DFT (r2SCAN) gives Ni2Sn5 in I4/m a cell volume per atom of 21 Å³ per atom.
DFT (r2SCAN) predicts that RbHfZr2TaN5 in P3m1 has an E_form of -1.5 eV/atom.